Computed values

1. (010)-oriented MgPtBe2 surface [Cmcm]: PBEsol workfunction 3.53 eV
2. (-221)-oriented Sc7Ti2TaN10 surface [P-1]: r2SCAN workfunction 2.20 eV
3. (113)-oriented ErScZr2Ru4 surface [P4/mmm]: r2SCAN workfunction 3.71 eV
4. (011)-oriented Sc6Au5 surface [Immm]: r2SCAN workfunction 3.24 eV
5. AlB2-type LuB2 [P6/mmm], (11-22) surface: r2SCAN workfunction 3.39 eV
6. Mg2RhAg [Fm-3m], (110) surface: PBEsol workfunction 4.14 eV
7. (11-20)-oriented PtPb surface [P63/mmc]: r2SCAN workfunction 4.32 eV
8. (100)-oriented ZnSc26N27 surface [Fm-3m]: r2SCAN workfunction 4.13 eV